Simulation summary

zinc-blende GaAs (F-43m), interstitial N; r²SCAN (remark: a lower state may be missing); N$_{unpaired}$ (q = +1) 0.0; N$_{unpaired}$ (q = 0) 1; N$_{unpaired}$ (q = -1) 0.0
initially bare α-quartz SiO2(0001), closed by siloxane bridges, after adsorbing 4.9 HBr per nm², 1.44 nm² cell; HSE06//r2SCAN+rVV10 (remark: a rebuilt layer, which a real surface needn't reach); shift of the vacuum level from the unmodified surface, relative to the potential deep in the slab -0.77 eV
the third intermediate in the aqueous cleavage of the Si-N bond of Si(NH2)2F-NHSiH3 (a cluster model of silicon nitride) by HF with H3O⁺, 3 further explicit waters, etchant at 1 mol/L, its parts already together, associative path; at this point: adduct; ωB97M-V/SMD//B3LYP-D4; Wiberg bond index (WBI) for the Si-N bond to the departing group 0.62; charge of the central Si in Knizia's intrinsic atomic orbital scheme 1.84 e; q$_{IAO}$(leaving N) -1.17 e; Wiberg index of the Si–O bond just formed 0.54
Si(111) terminated with one H per outermost Si atom, etch step (*Si)GeCl3 + Cl(g) → *Si• + GeCl4(g) (Cl• breaking the last Ge-Si back bond, from the Ge side), cell area 1.15 nm²; r2SCAN+rVV10 (remark: not checked against measurements; without the halogen atom's spin-orbit coupling); initial-state adsorption energy E$_{ads}$ (negative values indicate binding) -0.31 eV; E$_{rxn}$, isolated reactants to isolated products -0.94 eV
baddeleyite (zirconium oxide), selenium atom occupying an oxygen lattice site, 0 charge state, on the oxygen site with 3 zirconium neighbors between 2.05 and 2.16 Å; r²SCAN; Bader partial charge q on one zirconium atom lying 2.9 Å from the defect center 2.63 e; O Bader charge (mean of 2 atoms, 3.0 Å from defect centre) -1.35 e; O Bader charge (mean of 2 atoms, 3.2 Å from defect centre) -1.31 e; Bader partial charge q on one zirconium atom lying 3.2 Å from the defect center 2.66 e; Bader partial charge q on one zirconium atom lying 3.4 Å from the defect center 2.66 e; Bader partial charge q on one oxygen atom lying 3.9 Å from the defect center -1.35 e
Mo/N-terminated β-Mo$_{2}$N(001) with adsorbed HI; detailed balance with unit sticking on RPBE//rev-vdW-DF2 (remark: the same calculation in rev-vdW-DF2 missed its lab check on binding energies); common logarithm of the desorption rate coefficient k$_{des}$ in s⁻¹ at 200 °C 13.4; common logarithm of the desorption rate coefficient k$_{des}$ in s⁻¹ at 300 °C 13.6; common logarithm of the desorption rate coefficient k$_{des}$ in s⁻¹ at 400 °C 13.8
gallium(III) phosphide, cobalt atom occupying a gallium lattice site, 1 × 10^20 defects per cm^3, each with charge -1 and 3 unpaired electrons, no phonon scattering by free carriers; r2SCAN + T-matrix and Boltzmann transport (remark: this method missed its lab check on dopants that give free carriers; leaves out scattering by the defect's spin or reorientation; the change in the bonds probably reaches beyond the atoms calculated); avg. phonon-defect scattering rate (ΔM only, f = 0.5 THz) 0.00022 ns⁻¹; avg. phonon-defect scattering rate (ΔM only, f = 1 THz) 0.0039 ns⁻¹; avg. phonon-defect scattering rate (ΔM only, f = 1.5 THz) 0.024 ns⁻¹; avg. phonon-defect scattering rate (ΔM only, f = 2 THz) 0.11 ns⁻¹; avg. phonon-defect scattering rate (ΔM only, f = 3 THz) 1.7 ns⁻¹
bixbyite In2O3 (Ia-3), Sc on In's site, in its lowest form at each charge; DD-r2SCAN (remark: not checked against measurements); Ω$_{rel}$ at q = 0 -2.4 Å3; minimum dE_f/dε over defect orientations for biaxial tensile strain in the (001) plane, charge state 0 24 meV/%; maximum dE_f/dε over defect orientations for biaxial tensile strain in the (001) plane, charge state 0 30 meV/%; lowest slope of formation energy vs. tensile strain among defect orientations, uniaxial stress along [110], charge 0 8 meV/%; strain derivative of the defect formation energy for uniaxial stress along [110] (tensile strain positive), charge state 0, maximum over defect orientations 11 meV/%
aluminum acetylacetonate species Al(acac)(CH$_{3}$)$_{2}$ on Mo(321), acac: acetylacetonate; detailed balance with unit sticking on optB88-vdW//rev-vdW-DF2 (remark: the same calculation in rev-vdW-DF2 missed its lab check on binding energies; some starts fell apart, so it may be short-lived); common logarithm of the desorption rate coefficient k$_{des}$ in s⁻¹ at 200 °C -16.6; common logarithm of the desorption rate coefficient k$_{des}$ in s⁻¹ at 300 °C -10.2; common logarithm of the desorption rate coefficient k$_{des}$ in s⁻¹ at 400 °C -5.7
gaseous Ir(MeCp)(CO), name: carbonyl(methylcyclopentadienyl)iridium; ωB97M-V without VV10//ωB97X-D3(BJ) (remark: not checked against measurements; a ground state's spin is unsure); isotropic static electronic polarizability 18.0 Å3
gas-phase reaction cyclo[C(CH2CH3)(SiH3)CHCHCHCH] → cyclo[C(CHCH3)CHCHCHCH] + SiH4; optB88-vdW//PBE0-D3(BJ) (remark: the same calculation in ωB97M-V missed its lab check on main-group barriers); ΔH‡_298 (single step) 256.9 kJ mol⁻¹
e + CH$_{2}$=CF → C$_{2}$HF + H+ + 2e (dissociative ionization, gas phase), parent molecule: 1-fluorovinyl radical; B2GP-PLYP-D3(BJ)//ωB97X-D3(BJ) (remark: not checked against measurements); thermochemical onset at 0 K 15.68 eV
bare rutile SnO2(110), O atom (in ClMoO2; bonded to Mo) of the adsorbed product of the step MoO2Cl2 → MoO2Cl* + Cl*, coverage 0.78 per nm²; r2SCAN+rVV10 (remark: the product may have lower forms); length of the O–Mo bond 1.66 Å; height along the surface normal, measured from the adsorbate-free slab's topmost heavy atom 2.5 Å
gas-phase EI fragmentation pathway SiHFI2 + e⁻ → SiFI2 + H⁺ + 2e⁻; CCSD(T)//ωB97X-D3(BJ) (remark: not checked against measurements); thermochemical onset at 0 K 17.35 eV
wurtzite AlN (P63mc), O on N's site next to a vacancy of Al, charge -1, spin 1/2, about C1 symmetry, nucleus: Al with 4 N at 1.87 to 1.89 Å, 1.88 Å from the atom with the most spin; r2SCAN on HSE06 geometries (remark: the sign means little, as η is near 1); aluminum-27 nuclear quadrupole coupling eQV_zz/h 3.24 MHz
copper (Fm$\bar{3}$m, #225), biaxial tension, ε$_{xx}$ = ε$_{yy}$, σ$_{zz}$ = 0, z ⊥ (110); r²SCAN (remark: past the first instability in r2SCAN); strain energy at 8% biaxial strain 110.4 meV atom⁻¹; strain energy at 10% biaxial strain 164.6 meV atom⁻¹; strain energy at 12% biaxial strain 225.8 meV atom⁻¹; strain energy at 14% biaxial strain 292.9 meV atom⁻¹; strain energy at 16% biaxial strain 364.6 meV atom⁻¹; strain energy at 18% biaxial strain 439.7 meV atom⁻¹
amorphous InGaZnO$_{4}$, H atom (neighbours Ga at 1.56 Å (which has 4 O); nearest O at 2.82 and 2.83 Å) at an O vacancy holding one H (charge 0; as H on metal; the missing O was bonded to 2 Ga and 1 Zn; nearest metals Ga at 1.9 Å, Zn at 2.5 Å, Ga at 2.9 Å, Ga at 3.0 Å and In at 3.6 Å); r²SCAN (remark: a learned potential made the glass; this form is never the stable one in HSE06); site-projected s spin magnetisation (PAW sphere) 0.001 electrons
gas-phase dissociative ionization e⁻ + MoCp(CO)(NO) → Mo(CO)(NO)⁺ + Cp + 2 e⁻; r2SCAN-D4//ωB97X-D3(BJ) (remark: not checked against measurements; the double hybrid and the other functionals disagree); thermochemical onset at 0 K 11.62 eV
Si dangling bond (backed by two Ge and one Si) with added SH near the interface of HfO2/SiO2 on Si0.75Ge0.25(001) strained to Si, Si$_{0.75}$Ge$_{0.25}$ side of interface 4, the lower (001) face of Si$_{0.75}$Ge$_{0.25}$ against SiO$_{2}$, 0.6 Å in; HSE06 (remark: one site in one model; shallow levels aren't counted; a lower structure may be missing); sole stable charge state within the Si$_{0.75}$Ge$_{0.25}$ band gap 0.00 e
hydroxylated monoclinic HfO2(-111), with 2.3 terminal OH and 2.3 bridging OH per nm², band of the bend of CH bonded to two C (mixed with the C-C stretch of CH bonded to two C; the highest in wavenumber of 9 such; one mode per cell) at the reacting site after the step OH* + aniline → NHPh* + H2O, 1.3 nm² cell; rev-vdW-DF2 (remark: not checked against measurements; the product may have lower forms); IR intensity per cell from the dynamic dipole normal to the surface 15 km/mol
reaction SiCl(OH)$_{3}$⁺(g) → SiCl(OH)$_{2}$(g) + OH⁺(g); ωB97M-V//ωB97X-D3(BJ) (remark: not checked against measurements); dissociation energy at 0 K 7.79 eV
clean ruthenium (0001) surface, ordered monolayer of the thiol C12H23F3S (R-SH → RS* + ½ H2, R = 12,12,12-trifluorododecyl), molecular coverage 3.17 nm⁻², 1 per periodic cell; rev-vdW-DF2 (remark: this kind of calculation missed its lab check); z$_{max}$(molecules) − z$_{max}$(uncoated surface), excluding H atoms 11.5 Å
bare, unpassivated (100) MgO, N atom (bonded to 2 C and Ti, and to Mg of the surface; N-C 1.46 Å, N-Ti 1.96 Å, N-surface Mg 2.36 Å) of intact adsorbed Ti(NMe2)4, surface coverage 0.71 nm⁻²; r2SCAN ΔSCF on r2SCAN+rVV10 geometries (remark: not checked against measurements); N 1s core-level shift with respect to N bound to 2 C and Ti in gaseous Ti(NMe2)4 -0.04 eV; initial-state part of the N 1s shift (relative to N bonded to 2 C and Ti in gaseous Ti(NMe2)4) 0.84 eV; final-state (screening) part of the N 1s shift (relative to N bonded to 2 C and Ti in gaseous Ti(NMe2)4) -0.88 eV
α-aluminium oxide (R$\bar{3}$c, #167), niobium atom occupying an aluminum lattice site; G₀W₀@r2SCAN + r2SCAN relaxation energies (remark: less sure for a partly filled d or f shell; the host's gap may be too narrow; not converged with the cell's size; not checked against measurements); (+2/+1) charge transition level above the VBM 4.26 eV